First-principles data

According to vdW-DF3-opt2, the neutral strontium vacancy (VSr) in SrPdRhGe2 in P4/nmm (30-atom cell, μi = μi(pure element)) (remark: doubtful: it includes the strain energy of another functional's geometry) has a formation enthalpy of 3.70 eV. At the PET-OMat-S (machine-learned potential) level, the neutral hafnium vacancy (VHf) (site 2 of 2) in Hf3Ti2N5 in I4/mmm (50-atom cell, μi = μi(pure element)) shows a formation enthalpy of 2.36 eV.